orthorhombic AuAg9 (No. 47) / EAM (force field) / bulk modulus 107 GPa
rhombohedral Ga3N2As (No. 155) / r²SCAN+rVV10 / bulk modulus 41 GPa
NbMo3S7Se (P3m1) / rVV10 / bulk modulus 55 GPa
La2Ni2SnSiC2 (P4mm) / DFT (PBEsol) / bulk modulus 117 GPa
Mg5Ag6In (Immm) / DFT (PBEsol) / bulk modulus 76 GPa
Ca4BiSe2Cl (I4/mmm) / r2SCAN meta-GGA / bulk modulus 42 GPa
Cd2Hg4Se3Te3 (P3m1) / Stillinger-Weber (force field) / bulk modulus 47 GPa
tetragonal ZrHfB2 (No. 123) / PET-MAD-S 1.6 (machine-learned potential) / bulk modulus 158 GPa
Cu2CdSnTe4 (Aem2) / PET-MAD-S 1.6 (machine-learned potential) / bulk modulus 44 GPa
Ga2CdO4 spinel, at a pressure of 4 GPa / WC / bulk modulus 185 GPa
tetragonal Pb2In4RhLa2 (No. 139) / r2SCAN meta-GGA / bulk modulus 64 GPa
monoclinic In2Co3Pd2 (No. 12) / DFT (PBEsol) / bulk modulus 151 GPa
In2VAsO8 (I-4) / CHGNet 0.3.0 (machine-learned potential) / bulk modulus 123 GPa
rhombohedral Al3Ga3TlSb7 (No. 160) / PET-OMat-S+D3(BJ) (machine-learned potential) / bulk modulus 49 GPa
CaPdRuGe2 (I-4m2) / MACE-MPA-0 (machine-learned potential) / bulk modulus 92 GPa
cubic OsKO3 (No. 221) / SG4 / bulk modulus 215 GPa
tetragonal AlZn2Ti5 (No. 139) / r2SCAN meta-GGA / bulk modulus 118 GPa
Cr7Ga (I4/mmm) / SevenNet-0 (machine-learned potential) / bulk modulus 139 GPa
Ni4SnSb (P4mm) / DFT (PBEsol) / bulk modulus 155 GPa
hexagonal SnAuZr (No. 187) / PET-OMAD-S (machine-learned potential) / bulk modulus 118 GPa
tetragonal Ni6CuW (No. 123) / PET-OMat-S (machine-learned potential) / bulk modulus 209 GPa
tetragonal AuMgCa2N (No. 123) / r2SCAN meta-GGA / bulk modulus 67 GPa
orthorhombic SnAlLiSc (No. 47), in the unit cell of ScAgAlSn / HSE06 hybrid DFT / bulk modulus 59 GPa
tetragonal BiLiCa (No. 129) / PET-OMat-S (machine-learned potential) / bulk modulus 31 GPa